Computed values

Calculations on interstitial V in the core of the full 60° dislocation of Si (silicon) (Fd-3m, no. 227) (Burgers vector 1/2⟨110⟩, line along ⟨110⟩, glide plane (111), core structure: glide set, with a 5/7 ring and its core atoms paired along the line, one defect per 15.4 Å of line) with DFT-r2SCAN yield a nearest-neighbour distance of V in the bulk, charge state +1 of 2.47 Å, a Löwdin atomic charge on V in the bulk (q = +1) of 0.61 e and a Hirshfeld-projected atomic moment of vanadium in the bulk for defect charge +1 of 2.41 μ_B.